Calculated properties

crystal; theory; result
S-decorated Mo Σ9(114) grain boundary (GB variant 2, interstitial site 2); r²SCAN (our DFT code, relaxing); "segregation energy normalized by the number of defects -2.92 eV; grain boundary excess volume 0.690 Å; specific resistance 1.333 fΩ m²"
O hopping along Si²⁺-NH(for O)-Si²⁺ at a Si(001)/SiO2 interface, model A (across 10: Si-O-Si 139°); HSE06 (VASP, on a learned potential's structure); "defect formation energy E_form, taking the atom in crystalline silicon as the reference 2.86 eV; migration barrier 1.13 eV"
arsenic diffusion along the Si²⁺–O–Si⁴⁺ bridge (across site 5, ∠Si–O–Si = 130°) in Si(111)/SiO2 interface model A strained by +0.4%; HSE06 (CP2K, on a learned potential's structure); "defect formation energy E_form, taking the atom in crystalline silicon as the reference 2.58 eV; total-energy change for the migration step -0.131 eV"
O/Ir(111) at -3.5% strain; PET-MAD (a learned potential); "adsorption energy of oxygen at a coverage of 1/4 ML -2.64 eV; differential Ead of O (θ from 1/4 to 1/2 ML) -2.18 eV; incremental adsorption energy of O from 1/2 to 1 ML coverage -0.621 eV; perpendicular O vibrational frequency at 1/4 ML 546 cm⁻¹"
W Σ13(510) GB with interstitial P at site 1; r²SCAN (our DFT code, on a learned potential's structure, mesh ang: 32); segregation energy normalized by the number of defects -3.27 eV
Ru (11-21) grain boundary; r²SCAN (our DFT code, on a learned potential's structure); specific resistance 0.4112 fΩ m²
atom of oxygen migrating along Si(0)–Si(II)–O at the model B (001) Si–SiO2 interface (entry 70, 2.42 Å Si–Si bond, 168° Si–O–Si angle); PET-MAD (a learned potential); "total-energy change for the migration step 5.31 eV; migration barrier 5.65 eV"
(10-14) grain boundary in ruthenium with sulfur replacing the host atoms at both the open site and the compact site; r2SCAN meta-GGA; "segregation energy normalized by the number of defects -2.24 eV; grain boundary energy (GBE) -0.744 J/m²; grain boundary excess volume 1.16 Å; specific resistance 0.9945 fΩ m²"
Si hopping along Si⁰-Si¹⁺-O at a Si(110)/SiO2 interface, model D (entry 16: Si-Si 2.34 Å, Si-O-Si 128°); PET-MAD (a learned potential); "defect formation energy E_form, taking the atom in crystalline silicon as the reference 3.49 eV; total-energy change for the migration step -1.58 eV"
insertion of SiH(SiH3) into the H3Si–PH2 bond; OrbMol (a learned potential, on PBE0 structures); "entrance-channel well depth 105.62 kJ/mol; ΔE‡ for insertion -14.44 kJ/mol; ΔE_rxn -225.00 kJ/mol"
B substituting for Si in atomic plane 3 of the interface between amorphous Ti0.62(Si,Ge)0.38 and Si0.5Ge0.5 (site 2, coordinated by 2 Ge and 2 Si, sample 1); a tunnelling model on r²SCAN (VASP, unrelaxed); log₁₀ of contact resistivity ρc in Ω-cm² -9.34
O/Pt(111) at -2% strain; r²SCAN (VASP, free layers: 2, k points: 12, layers: 4); "adsorption energy of oxygen at a coverage of 1/4 ML -0.961 eV; differential Ead of O (θ from 1/4 to 1/2 ML) -0.495 eV; incremental adsorption energy of O from 1/2 to 1 ML coverage 1.12 eV; perpendicular O vibrational frequency at 1/4 ML 504 cm⁻¹"
chemisorbed O on 1 ML Fe/Cu(111); PET-MAD (a learned potential); "adsorption energy of oxygen at a coverage of 1/4 ML -5.22 eV; differential Ead of O (θ from 1/4 to 1/2 ML) -4.56 eV; incremental adsorption energy of O from 1/2 to 1 ML coverage -3.30 eV; perpendicular O vibrational frequency at 1/4 ML 523 cm⁻¹"
Cu Σ13(510) GB with interstitial C at site 1 and substitutional C at the large-volume site; PET-MAD (a learned potential, grain ang: 16, relaxed ang: 12); "segregation energy normalized by the number of defects -0.953 eV; grain boundary energy (GBE) -0.00827 J/m²; grain boundary excess volume 0.804 Å"
Σ17(334) grain boundary in Mo with its tight atom taken out, in a 2-fold cell; PET-MAD (a learned potential); "segregation energy normalized by the number of defects -2.02 eV; grain boundary energy (GBE) 1.96 J/m²; grain boundary excess volume 0.187 Å"
O migration along the Si⁰–Si²⁺–CH2 path (CH2 substituting for O) at the Si(001)/SiO2 interface (model A, entry 12, Si–Si bond length 2.33 Å, Si–O–Si bond angle 138°); PET-MAD (a learned potential); "total-energy change for the migration step 1.22 eV; migration barrier 3.15 eV"
2-fold supercell of the Σ5(210) copper grain boundary with one atom removed from the most crowded site; LDA (SIESTA, on a learned potential's structure, single-ζ); specific resistance 0.1785 fΩ m²
Sb hopping along Si³⁺-O-Si⁴⁺ at a thick rough Si(001)/SiO2 interface, model E (across 7: Si-O-Si 129°) at +4.0% strain; HSE06 (CP2K, on a learned potential's structure); "defect formation energy E_form, taking the atom in crystalline silicon as the reference 1.51 eV; migration barrier 1.24 eV"
carbon jump along Si(1+)-Si(1+)-O in model A of the SiO2/Si(110) interface (entry 30: Si-Si distance 2.36 Å, Si-O-Si angle 143°) with an applied strain of +4.0%; PET-MAD (a learned potential); "defect formation energy E_form, taking the atom in crystalline silicon as the reference 1.74 eV; total-energy change for the migration step 1.75 eV"
O2 on Pd(111), with oxygen at 3/8 ML, away from the pair; the mean of r²SCAN and BEEF-vdW; "activation barrier for dissociation of O2 0.66 eV; dissociative chemisorption energy ΔE_diss of O2 -0.334 eV"
(10-11) grain boundary in Ru with interstitial B at site 1 and substitutional B at the tight site; PET-MAD (a learned potential); "segregation energy normalized by the number of defects -0.975 eV; grain boundary excess volume 1.04 Å"
B substituting for Si in plane 3 (site 2, 4 Si neighbors) at the a-Ti0.50Si0.50/Si interface, sample 10; HSE06+SOC; "E_seg (bulk → site) -0.596 eV; shift in the Schottky barrier for electrons 0.691 eV"
insertion of AlCl into the H3C–SiH3 bond; OrbMol (a learned potential, on PBE0 structures); "ΔE‡ for insertion 187.40 kJ/mol; ΔE_rxn -62.45 kJ/mol; singlet–triplet splitting of the attacking species 100.79 kJ/mol"
substitutional Se on Si site 4, coordinated by 4 Ti, 1 Ge and 1 Si, in the amorphous layer at the Ti0.50(Si,Ge)0.50/Si0.5Ge0.5 interface (wide sample 1); r²SCAN (VASP, relaxed); "E_seg (bulk → site) -2.72 eV; shift in the Schottky barrier for electrons -0.0279 eV; change in volume relative to the undoped structure 7.31 Å³"